Calculated properties

[PBEsol on HSE06 geometries] wurtzite GaN (space group P63mc), Li on Ga's site next to O on N's site, charge +1, spin 1, about C1 symmetry: N↑ − N↓ summed over all Ga atoms = 0.01 electrons, N↑ − N↓ summed over all Li atoms = 0.04 electrons, N↑ − N↓ summed over all N atoms = 1.95 electrons, N↑ − N↓ summed over all O atoms = 0.01 electrons
[PBEsol on HSE06 geometries] cubic GaP, O_P-S_P associate, q = +1, S = 1/2, approximate Cs symmetry (remark: this charge is never the stable one): N↑ − N↓ summed over all Ga atoms = 0.54 electrons, N↑ − N↓ summed over all O atoms = 0.10 electrons, N↑ − N↓ summed over all P atoms = 0.30 electrons, N↑ − N↓ summed over all S atoms = 0.05 electrons